DFT results

CHCHCHCC* + O* → CCHCHCC* + OH* on Ru(10-11) by optB88-vdW//rev-vdW-DF2 (remark: the same calculation in rev-vdW-DF2 missed its lab check) -> E_TS − E_IS, with the reactants adsorbed separately as the initial state 1.22 eV
NH3* + Br* → NH2* + HBr* on the Mo/N-terminated β-Mo2N(001) surface by RPBE//rev-vdW-DF2 (remark: the program warned about an electronic state) -> E_TS − E_IS, with the reactants adsorbed separately as the initial state 2.01 eV